Computed values

## CsRbNa2Ti2O6 [Amm2]
r2SCAN results
remark: doubtful: the cell and its end members may not have kept one structure
energy of mixing from CsNaTiO3 and RbNaTiO3 in the Cmcm structure: 2.884 meV/atom